Calculated properties

rev-vdW-DF2//r2SCAN+rVV10 gives the removal of one surface atom as W(g) on W(110) slab, initially bare, with N surface coverage of 7.1 atoms per square nanometre (surface area of 0.85 nm² per cell) (remark: not checked against measurements; an upper bound) a ΔE<sub>removal</sub> at the most favorable site found, with any ligands drawn from the surface of 8.63 eV.
rev-vdW-DF2//r2SCAN+rVV10 gives the removal of one surface atom as NH3(g) on H/β-Si<sub>3</sub>N<sub>4</sub>(10-10) (13.6 adatoms per nm² on the initially bare surface) (surface area of 1.32 nm² per cell) (remark: not checked against measurements; a rebuilt layer, which a real surface needn't reach; an upper bound) a ΔE<sub>removal</sub> at the most favorable site found, with any ligands drawn from the surface of 0.38 eV.
RPBE//r2SCAN+rVV10 predicts that the removal of one surface atom as SiH(g) on 4H polytype SiC(11-20), adsorbed H coverage 1.9 nm⁻² on the initially clean surface (surface area of 1.07 nm² per cell) (remark: not checked against measurements; an upper bound) has a ΔE<sub>removal</sub> at the most favorable site found, with any ligands drawn from the surface of 8.07 eV.
HSE06//r2SCAN+rVV10 gives the removal of one surface atom as H2O(g) on reconstructed, initially bare β-Ga<sub>2</sub>O<sub>3</sub>(010) surface with 10.2 HCl/nm² adsorbed (surface area of 1.37 nm² per cell) (remark: not checked against measurements; a rebuilt layer, which a real surface needn't reach; an upper bound) a ΔE<sub>removal</sub> at the most favorable site found, with any ligands drawn from the surface of 1.22 eV.
rev-vdW-DF2//r2SCAN+rVV10 gives the removal of one surface atom as Ru(g) on Ru(10-10) slab, initially bare, with H surface coverage of 17.4 atoms per square nanometre (surface area of 0.92 nm² per cell) (remark: not checked against measurements; an upper bound; r2SCAN+rVV10's magnetism here may be an artefact) a ΔE<sub>removal</sub> at the most favorable site found, with any ligands drawn from the surface of 8.26 eV.
rev-vdW-DF2//r2SCAN+rVV10 gives the removal of one surface atom as GeBr2(g) on partially Br-substituted Ge(110):H (one H per top Ge atom, 8.8 H nm⁻² exchanged for Br) (surface area of 1.36 nm² per cell) (remark: not checked against measurements; a rebuilt layer, which a real surface needn't reach; an upper bound) a ΔE<sub>removal</sub> at the most favorable site found, with any ligands drawn from the surface of 1.84 eV.
HSE06//r2SCAN+rVV10 predicts that the removal of one surface atom as GaBr3(g) on initially bare a-InGaZnO<sub>4</sub> with 6.0 HBr adsorbed per nm² (surface area of 1.16 nm² per cell) (remark: not checked against measurements; a rebuilt layer, which a real surface needn't reach; an upper bound; one patch of a glass that a learned potential made) has a ΔE<sub>removal</sub> at the most favorable site found, with any ligands drawn from the surface of 1.89 eV.
HSE06//r2SCAN+rVV10 predicts that the removal of one surface atom as AlBr3(g) on α-Al<sub>2</sub>O<sub>3</sub>(1-102) following HBr adsorption on the bare surface to θ = 4.1 nm⁻² (surface area of 1.22 nm² per cell) (remark: not checked against measurements; an upper bound) has a ΔE<sub>removal</sub> at the most favorable site found, with any ligands drawn from the surface of 5.29 eV.
RPBE//r2SCAN+rVV10 gives the removal of one surface atom as Rh(g) on initially bare Rh(111), after adsorbing 5.4 Cl per nm² (0.75 nm² cell) (remark: not checked against measurements; an upper bound; r2SCAN+rVV10's magnetism here may be an artefact) a ΔE<sub>removal</sub> at the most favorable site found, with any ligands drawn from the surface of 5.50 eV.
r2SCAN+rVV10 gives the removal of one surface atom as GaF2(g) on initially bare GaAs(110), after adsorbing 8.9 F per nm² (1.35 nm² cell) (remark: not checked against measurements; a rebuilt layer, which a real surface needn't reach; an upper bound) a ΔE<sub>removal</sub> at the most favorable site found, with any ligands drawn from the surface of 3.97 eV.
RPBE//r2SCAN+rVV10 predicts that the removal of one surface atom as WO2Br2(g) on initially bare m-WO<sub>3</sub>(001) after substitution of 3.7 O/nm² by 2 Br per O removed (surface area of 1.08 nm² per cell) (remark: not checked against measurements; an upper bound) has a ΔE<sub>removal</sub> at the most favorable site found, with any ligands drawn from the surface of 0.56 eV.
rev-vdW-DF2//r2SCAN+rVV10 gives the removal of one surface atom as Nb(g) on Nb(110) slab, initially bare, with I surface coverage of 3.3 atoms per square nanometre (surface area of 0.92 nm² per cell) (remark: not checked against measurements; an upper bound) a ΔE<sub>removal</sub> at the most favorable site found, with any ligands drawn from the surface of 8.47 eV.
HSE06//r2SCAN+rVV10 predicts that the removal of one surface atom as SiCl(g) on Si<sub>0.5</sub>Ge<sub>0.5</sub>(100) p(2×2) buckled-dimer surface with 1.6 Cl atoms nm⁻² adsorbed on the initially clean surface (surface area of 1.23 nm² per cell) (remark: not checked against measurements; an upper bound; one random arrangement of the alloy) has a ΔE<sub>removal</sub> at the most favorable site found, with any ligands drawn from the surface of 4.77 eV.
rev-vdW-DF2//r2SCAN+rVV10 gives the removal of one surface atom as ZrF(g) on ZrN(100) from a bare start, with 7.2 N per nm² substituted, each by 3 F (surface area of 0.84 nm² per cell) (remark: not checked against measurements; a rebuilt layer, which a real surface needn't reach; an upper bound; its electronic state is in doubt) a ΔE<sub>removal</sub> at the most favorable site found, with any ligands drawn from the surface of 6.47 eV.
r2SCAN+rVV10 predicts that the removal of one surface atom as TiF4(g) on initially bare anatase TiO2(001), after adsorbing 10.9 HF per nm² (1.28 nm² cell) (remark: not checked against measurements; a rebuilt layer, which a real surface needn't reach; an upper bound; the starting surface has a lower form) has a ΔE<sub>removal</sub> at the most favorable site found, with any ligands drawn from the surface of 3.15 eV.
RPBE//r2SCAN+rVV10 predicts that the removal of one surface atom as YBr3(g) on initially bare bixbyite Y<sub>2</sub>O<sub>3</sub>(111) surface after replacement of 6.2 O/nm² with Br (2 Br per O replaced) (surface area of 1.94 nm² per cell) (remark: not checked against measurements; a rebuilt layer, which a real surface needn't reach; an upper bound) has a ΔE<sub>removal</sub> at the most favorable site found, with any ligands drawn from the surface of 1.08 eV.